First-principles data

hybrid DFT (HSE06) run on Zn3Sn3Sb5P [No. 8] (remark: doubtful: it includes the strain energy of another functional's geometry) finished: alloy formation enthalpy from the R3m parent compounds ZnSnP2 and ZnSnSb2 = -1.700 meV atom⁻¹